Within r2SCAN, Nb3V8Al (P3m1) is found to have a mean Bader charge (Nb) of 0.36 e, a mean Bader charge (V) of -0.15 e and a mean Bader charge (Al) of 0.08 e.